## sphalerite (ZnS), Na substitutional on Zn, q = -1
r2SCAN results
remark: such values missed their lab check, which had only other elements
S 2p ΔBE (initial state, defective minus perfect crystal, 4-atom average at 2.6 Å from the defect center): -1.13 eV
Zn 2p ΔBE (initial state, defective minus perfect crystal, 12-atom average at 3.8 Å from the defect center): -0.45 eV

## molybdenite (MoS2) (P63/mmc), pair made of a F substitutional on S and an O substitutional on S, polytype 2H, measured unit-cell dimensions, charge q = -1
r2SCAN results
remark: such values missed their lab check, which had only other elements
S 2p ΔBE (initial state, defective minus perfect crystal, 2-atom average at 3.6 Å from the defect center): -0.33 eV
initial-state shift in Mo 3d core-electron binding energy (ΔCEBE) from its perfect-crystal value, for a single atom 3.7 Å from the defect center: -0.40 eV
S 2p ΔBE (initial state, defective minus perfect crystal, 2-atom average at 3.8 Å from the defect center): -0.54 eV
Mo 3d ΔBE (initial state, defective minus perfect crystal, 2-atom average at 5.0 Å from the defect center): -0.42 eV